Computed values

Within r²SCAN + Landauer transport, Ag at the Σ7 (111) twist grain boundary in fcc Cu (substituting for Cu, 2.58 solute atoms per nm²) (remark: this method missed its lab check on pure metals' clean boundaries; the solute changed the boundary's structure; may not be converged) is found to have a specific resistance added to the clean boundary's of 0.016 fΩ m², a specific resistance of 0.120 fΩ m², a mean electron reflection probability of 11.8 % and a Landauer conductance per area of 0.9844 ×10¹⁵ S/m².

Within PBEsol + Landauer transport, B at the (11-23)[1-100] symmetric tilt grain boundary in hcp Ru (interstitial solute, areal density 3.63 nm⁻²) (remark: the same calculation in r2SCAN missed its lab check on pure metals' clean boundaries; may not be converged) is found to have a specific resistance added to the clean boundary's of 0.031 fΩ m², a specific resistance of 0.678 fΩ m², a mean electron reflection probability of 54.0 % and a Landauer conductance per area of 0.7964 ×10¹⁵ S/m².

Within PBEsol + Landauer transport, Ni at the [1-10]-tilt Σ3 (111) symmetric grain boundary in bcc Mo (substitutional at Mo site, 1.45 solute atoms/nm²) (remark: the same calculation in r2SCAN missed its lab check on pure metals' clean boundaries) is found to have a specific resistance added to the clean boundary's of -0.015 fΩ m², a specific resistance of 0.755 fΩ m², a mean electron reflection probability of 48.6 % and a Landauer conductance per area of 0.6439 ×10¹⁵ S/m².

Within LAK + Landauer transport, the Mo-substituted Σ5 (310)[001] STGB (Ni site) of CsCl-type NiAl (with 1.29 solute atoms per square nanometre) (remark: the same calculation in r2SCAN missed its lab check on pure metals' clean boundaries; may not be converged) is found to have a specific resistance added to the clean boundary's of 0.297 fΩ m², a specific resistance of 0.892 fΩ m², a mean electron reflection probability of 47.1 % and a Landauer conductance per area of 0.5279 ×10¹⁵ S/m².

Within PBEsol + Landauer transport, C interstitial at the asymmetric Σ27 (1 -4 1)/(-11 -4 5) grain boundary in fcc Rh (35.4° misorientation) (site no. 92 of 129 in order of increasing energy from a machine-learning potential, 1.09 solutes per nm²) (remark: the same calculation in r2SCAN missed its lab check on pure metals' clean boundaries) is found to have a specific resistance added to the clean boundary's of 0.029 fΩ m², a specific resistance of 0.485 fΩ m², a mean electron reflection probability (incident from the (1 -4 1) grain) of 53.3 %, a mean electron reflection probability (incident from the (-11 -4 5) grain) of 52.9 % and a Landauer conductance per area of 1.095 ×10¹⁵ S/m².